Computed values

Within r2SCAN+rVV10, an O atom (in a molecule with no bond to the surface; bonded to C; one of 3 alike) of intact adsorbed tricarbonyl(2,3-dimethylbutadiene)ruthenium on hydroxylated α-Al2O3(0001), with 15.3 bridging OH per nm² (coverage 0.73 per nm²) is found to have an O–C bond length of 1.15 Å and a vertical position with respect to the top non-H surface atom prior to adsorption of 6.6 Å.
Within r2SCAN+rVV10, an O atom (in C4H10AlO; bonded to C and Al, and to Ga of the surface) of reacted AlMe2(OiPr) (split into C4H10AlO (on Ga and N) and CH3 (on Ga)) on bare GaN(10-10) (coverage 1.01 per nm²) (remark: other products may be lower) is found to have an O–C bond length of 1.46 Å, an O–Al bond length of 1.86 Å, an adsorbate–substrate bond distance d(O–Ga) of 2.02 Å and a vertical position with respect to the top non-H surface atom prior to adsorption of 1.6 Å.